formula & symmetry & case & theory & net moment [μB per atom] & lab value \\
\hline
FeSi & P63/mmc & started as wurtzite & DFT (PBEsol) & 0.65 & FeSi (phase not stated): saturation moment per atom 0.1 μB (5 K, disordered alloy, per Fe atom, magnetisation measurements) \\
PtCoNi6 & R-3m & - & WC & 0.70 & - \\
FeRhPdNi & Pmmm & - & DFT (PBEsol) & 1.22 & - \\
double perovskite Ba2CaOsO6 & - & +2.25% biaxial strain in the (111) plane & revPBE & 0.20 & - \\